Computed values

Task: estimate the HSE result for Ge_N (5-fold site) in tetragonal Rb₂N₃I (P4/mbm, No. 127) (site fraction 1/12).
Answer: lattice constant a 6.540 Å, lattice constant c 8.236 Å, mean distance from the doped site to its nearest neighbour 1.806 Å and change in volume per atom 7.139 %

Q: What does r²SCAN give for Mg_Fe in rhombohedral LiLa₂FeO₆ (R3̄, No. 148) (site fraction 1/4) (remark: not the ground state)?
A: The lattice constant a is 5.535 Å, the lattice constant c is 12.94 Å, the mean distance from the doped site to its 6 nearest neighbours is 1.991 Å and the change in volume per atom is 2.073 %.